| Formula | Space group | Case | Theory | Calculated band gap [eV] |
|---|---|---|---|---|
| Mg3Cd4SeTe6 | Cm | +2% biaxial strain in the (001) plane | optB86b-vdW | 1.15 |